DFT results

According to r²SCAN, ZrZnPbAl in No. 47 (remark: doubtful) has an average Fermi velocity of 6.247 10⁵ m/s.
According to r2SCAN+D3(BJ), CTe₂ in No. 60 (at 1 GPa) has a mean atomic volume of 31.4 Å³/atom.
According to HSEsol, V₆AlSn in No. 143 has a density of states within about 0.4 eV of the Fermi energy of 0.825 states/eV per atom.
According to HSE, SrMg₂Hg₆ in No. 71 has a density of states within about 0.2 eV of the Fermi energy of 0.319 states/eV per atom.
At the r2SCAN+D3(BJ)-ATM level, Ca₂YO₃ in No. 164 shows a density of states within about 0.2 eV of the Fermi energy of 0.171 states/eV per atom.
At the r2SCAN+D3(BJ) level, SbAs₃Se₆ in No. 11 shows a ΔHf of -0.15 eV per atom.
According to MS1, ordered TaRuSi₀.₅Ge₀.₅ in No. 6 has a density of states within about 0.2 eV of the Fermi energy of 0.705 states/eV per atom.
At the r²SCAN level, TiInCl₆ in No. 148 shows a ΔHf of -1.56 eV per atom.
According to RPA@r2SCAN, BSiSbN4 in R3 has a ΔHf of -0.31 eV per atom.
At the r²SCAN level, Pd₃In₇ in No. 229 (+2.4% uniaxial strain along [001], other dimensions held) shows a ⟨dNN⟩ of 2.808 Å, a distance from palladium to the closest atom in its first coordination shell of 2.789 Å and a maximum distance from Pd to its first-shell neighbors of 2.961 Å.
According to rev-vdW-DF2+SOC, MnFeS2 in P-4m2 (-1.5% biaxial strain in the (001) plane, other dimensions held) (remark: not the ground state; doubtful) has a calculated bandgap energy of 0.00 eV.
According to AM05, MgPd3Cu2 in P-3m1 (+3% biaxial strain in the (10-10) plane) (remark: doubtful: the k-mesh, or the interpolation on it, may be too coarse) has a density of states within about 0.2 eV of the Fermi energy of 0.230 states/eV per atom.